Q: What does GGA-PBE give for a two-dimensional crystal of MoReS6W?
A: The mean distance to the nearest neighbour is 2.406 Å, the height between the outermost atoms is 3.118 Å, the lattice constant a is 5.526 Å, the mean distance from Mo to its 6 nearest neighbours is 2.421 Å and the mean distance from Re to its 6 nearest neighbours is 2.402 Å.

Task: estimate the GGA-PBE result for a (11-20)-oriented CGeSi2 surface in R3m, rhombohedral (3.4 Å film).
Answer: mean distance to the nearest neighbour 1.944 Å, distance between the film's outermost nuclei 2.954 Å and shortest distance between two atoms 1.781 Å

Q: What does PBE+D3(BJ) give for a sheet of BiSbSeTe2 in R3m (1 layer)?
A: The mean distance to the nearest neighbour is 3.009 Å, the height between the outermost atoms is 7.175 Å and the lattice constant a is 4.218 Å.

Task: estimate the GGA-PBE result for a (100)-oriented Cs2S3 surface in Cmc2_1, orthorhombic (7.8 Å film).
Answer: mean distance to the nearest neighbour 2.617 Å, distance between the film's outermost nuclei 6.897 Å and shortest distance between two atoms 2.078 Å